First-principles data

Within DFT-PBEsol, In solute substituting for Cu at the edge dislocation with Burgers vector 1/2⟨110⟩ in Cu in Fm3̄m, cubic (b = 1/2⟨110⟩, line direction ⟨112⟩, slip plane (111), defect spacing of 8.7 Å along the line) (remark: the same calculation in r2SCAN missed its lab check) is found to have a binding energy to the dislocation (positive if they attract) of 0.44 eV.
Interstitial Ni at the threading screw (c-type) dislocation in GaN in P6₃mc, hexagonal (b = [0001], line direction [0001], lowest-energy core found, one defect every 10.4 Å along the line) was studied in DFT-r2SCAN (remark: this method missed its lab check in Si), where its binding energy to the dislocation (positive if they attract, Fermi level 1.02 eV above the valence band) equals 4.02 eV and its binding energy to the dislocation (positive if they attract, Fermi level 2.25 eV above the valence band) equals 4.34 eV.
Within DFT-r2SCAN, As_Ga at the Ga core of the 30° Shockley partial dislocation in GaAs in F4̄3m, cubic (Burgers vector 1/6⟨112⟩, line along ⟨110⟩, glide plane (111), core structure: glide set, with its core atoms paired along the line, one defect per 16.0 Å of line) (remark: this method missed its lab check in Si) is found to have a binding energy to the dislocation (positive if they attract, charge 0) of 1.00 eV.
Within r2SCAN on PBEsol geometries, F on an interstitial site at the 1/2⟨111⟩ dislocation of screw character in Nb in Im3̄m, cubic (dislocation with b = 1/2⟨111⟩ lying along ⟨111⟩, defect–image distance 8.5 Å along the line) (remark: this method missed its lab check in other metals) is found to have a binding energy to the dislocation (positive if they attract) of 0.01 eV.
Within HSE06 on r2SCAN geometries, W on an interstitial site at the Frank sessile partial dislocation of interstitial type in Si in Fd3̄m, cubic (Burgers vector 1/3⟨111⟩, line along ⟨110⟩, fault plane (111), core structure: 5/7 ring, with every atom fourfold, one defect per 15.4 Å of line) (remark: the same calculation in r2SCAN missed its lab check) is found to have a binding energy to the dislocation (positive if they attract, charge 0) of 1.42 eV.
V_Al at the c-type threading screw dislocation in AlN in P6₃mc, hexagonal (b = [0001], line direction [0001], lowest-energy core found, one defect every 10.0 Å along the line) was studied in HSE06 on r2SCAN geometries (remark: the same calculation in r2SCAN missed its lab check in Si; the core shifts or is rebuilt, so it depends on the defects' spacing), where its binding energy to the dislocation (positive if they attract, Fermi level at mid-gap, charge +1 at the core and -2 in the bulk) equals 6.86 eV, its binding energy to the dislocation (positive if they attract, charge +1) equals 9.82 eV, its binding energy to the dislocation (positive if they attract, charge -1) equals 6.93 eV and its binding energy to the dislocation (positive if they attract, charge -3) equals 3.94 eV.
Within r2SCAN on PBEsol geometries, interstitial O at the 60° dislocation with Burgers vector b = 1/2⟨110⟩ in Ir in Fm3̄m, cubic (b = 1/2⟨110⟩, line direction ⟨110⟩, slip plane (111), defect spacing of 8.1 Å along the line) (remark: this method missed its lab check in other metals) is found to have a binding energy to the dislocation (positive if they attract) of 1.92 eV.
Al on Ru's site at the prismatic ⟨a⟩ edge dislocation in Ru in P63/mmc (Burgers vector 1/3⟨11-20⟩, line along [0001], glide plane (1-100), one defect per 8.5 Å of line) was studied in RPBE on PBEsol geometries (remark: the same calculation in r2SCAN missed its lab check in other metals), where its binding energy to the dislocation (positive if they attract) equals 0.97 eV.
Ar solute substituting for Ni at the edge dislocation with Burgers vector 1/2⟨110⟩ in Ni in Fm3̄m, cubic (b = 1/2⟨110⟩, line direction ⟨112⟩, slip plane (111), defect spacing of 8.7 Å along the line) was studied in RPBE (remark: the same calculation in r2SCAN missed its lab check), where its binding energy to the dislocation (positive if they attract) equals 1.17 eV.
Within DFT-r2SCAN, B on Si's site at the Si core of the basal 30° Shockley partial in SiC in P63mc (4H polytype, Burgers vector 1/3⟨1-100⟩, line along ⟨11-20⟩, glide plane (0001), core structure: glide set, with its core atoms paired along the line, one defect per 12.3 Å of line) (remark: this method missed its lab check in Si) is found to have a binding energy to the dislocation (positive if they attract, Fermi level at mid-gap, charge +1 at the core and -1 in the bulk) of 1.05 eV, a binding energy to the dislocation (positive if they attract, charge 0) of 2.12 eV and a binding energy to the dislocation (positive if they attract, charge -1) of 0.72 eV.
Within DFT-r2SCAN, In on P's site at the P core of the perfect 60° dislocation in InP in F-43m (Burgers vector 1/2⟨110⟩, line along ⟨110⟩, glide plane (111), core structure: glide set, with a 5/7 ring and a single period, one defect per 16.7 Å of line) (remark: this method missed its lab check in Si) is found to have a binding energy to the dislocation (positive if they attract, charge 0) of 2.26 eV.
Within RPBE on PBEsol geometries, substitutional Ni (W site) at the mixed-character 1/2⟨111⟩ dislocation with 71° between line and Burgers vector in W in Im3̄m, cubic (b = 1/2⟨111⟩, line direction ⟨111⟩, slip plane (110), defect spacing of 8.2 Å along the line) (remark: the same calculation in r2SCAN missed its lab check) is found to have a binding energy to the dislocation (positive if they attract) of 1.46 eV.
Al solute substituting for Rh at the edge dislocation with Burgers vector 1/2⟨110⟩ in Rh in Fm3̄m, cubic (b = 1/2⟨110⟩, line direction ⟨112⟩, slip plane (111), defect spacing of 9.3 Å along the line) was studied in RPBE on PBEsol geometries (remark: the same calculation in r2SCAN missed its lab check in other metals), where its binding energy to the dislocation (positive if they attract) equals 0.25 eV.
H_i at the pure edge dislocation, b = (1/2)⟨111⟩, in Fe in Im3̄m, cubic (b = 1/2⟨111⟩, line direction ⟨112⟩, slip plane (110), defect spacing of 7.0 Å along the line) was studied in r2SCAN on RPBE geometries (remark: this method missed its lab check; functionals differ widely in iron), where its binding energy to the dislocation (positive if they attract) equals 0.24 eV.
Ag solute substituting for Al at the edge dislocation with Burgers vector 1/2⟨110⟩ in Al in Fm3̄m, cubic (b = 1/2⟨110⟩, line direction ⟨112⟩, slip plane (111), defect spacing of 9.8 Å along the line) was studied in DFT-PBEsol (remark: the same calculation in r2SCAN missed its lab check; may be wrong, to judge by measurements), where its binding energy to the dislocation (positive if they attract) equals 0.05 eV.
Ga on Ge's site at the perfect screw dislocation in Ge in Fd-3m (Burgers vector 1/2⟨110⟩, line along ⟨110⟩, core structure: glide set, reconstructed with a double period, one defect per 16.1 Å of line) was studied in HSE06 on r2SCAN geometries (remark: the same calculation in r2SCAN missed its lab check in Si; an electronic state is unsure), where its binding energy to the dislocation (positive if they attract, charge -1) equals 0.16 eV.
Ar on Mo's site at the 1/2⟨111⟩ edge dislocation in Mo in Im-3m (Burgers vector 1/2⟨111⟩, line along ⟨112⟩, glide plane (110), one defect per 7.7 Å of line) was studied in r2SCAN on PBEsol geometries (remark: this method missed its lab check in other metals), where its binding energy to the dislocation (positive if they attract) equals 2.44 eV.